[r²SCAN] CsSi(P2O7)F [No. 4]: clamped-ion dielectric permittivity ε(∞) = 2.35, ionic contribution to the dielectric constant = 3.35, n = 1.53, optical birefringence = 0.017, normal-incidence reflectivity from ε_∞ = 0.044, electronic part of the polarisability (α_el) = 13.0 Å³ per formula unit
[r²SCAN] GdPS4 [I41/acd]: average phonon frequency of the Gd atoms = 94 cm⁻¹, average phonon frequency of the P atoms = 419 cm⁻¹, average phonon frequency of the S atoms = 245 cm⁻¹